How well do first-principles methods describe TlTmTe2 (R-3m)?

Density. Calculations give 8.2 g/cm³ with HSE06+D3, 7.99 g/cm³ with HSEsol, 7.56 g/cm³ with PBE, 7.81 g/cm³ with r2SCAN+rVV10 and 7.65 g/cm³ with r2SCAN. Experiment gives 7.58 g/cm³ (α-NaFeO2 type, X-ray density).